DFT results

compound & space group & case & method & remark & result \\
\hline
ordered Hf₀.₅Zr₀.₅S₂ & C2/m, monoclinic & - & PBE+D3(BJ) & - & hole effective mass (harmonic mean over directions) 0.640 m₀ \\
Na₂HCl & P4/mbm, tetragonal & - & WC & - & hole effective mass (harmonic mean over directions) 1.051 m₀ \\
KAgF₂ & P3̄m1, trigonal & - & LDA & doubtful & hole effective mass (harmonic mean over directions) 5.309 m₀ \\
ordered PbZr₀.₅Ti₀.₅O₃ & Pmm2, orthorhombic & - & PBE & doubtful & hole effective mass (harmonic mean over directions) 0.545 m₀ \\
ordered InTe₀.₅Se₀.₂₅S₀.₂₅ & P3m1, trigonal & under biaxial strain of -4.5% in the (0001) plane & PBE+D3(BJ) & - & hole effective mass (harmonic mean over directions) 0.273 m₀; avg. in-plane stress (+ = tension) -3.627 GPa \\
In3GaAlN5 & R3m & - & PBEsol & doubtful: the gap is so narrow that the bands may be inverted & hole effective mass (harmonic mean over directions) 0.124 m₀ \\
ordered CdS₀.₈Se₀.₂ & Cm, monoclinic & under biaxial strain of +3% in the (010) plane & PBEsol & - & hole effective mass (harmonic mean over directions) 0.229 m₀; E_strain 11.87 meV atom⁻¹; avg. in-plane stress (+ = tension) 2.649 GPa \\
La2Ti2O7 & Cmc21 & -1.2% uniaxial strain along [010] & PBEsol & doubtful & hole effective mass (harmonic mean over directions) 3.659 m₀ \\